First-principles data

PBEsol ΔSCF on HSE06 geometries predicts that a Ge atom (bonded to 3 Ge at 2.53 to 2.64 Å; 0.0 Å from the defect's centre; 0.5 Å into the Ge from the interface) at a Ge dangling bond (backed by three Ge) (charge -1; 0.5 Å into the Ge from the interface) in a stack of nitrided GeO2/Ge(001) (remark: atoms' shifts narrowly missed their lab check; one small model of the interface) has a Ge 2p BE shift vs. the same atom without the defect of -0.77 eV, an initial-state term of ΔEB(Ge 2p) relative to the same atom in the defect-free model of -0.69 eV and a final-state component of the Ge 2p CLS vs. the same atom in the defect-free cell of -0.08 eV.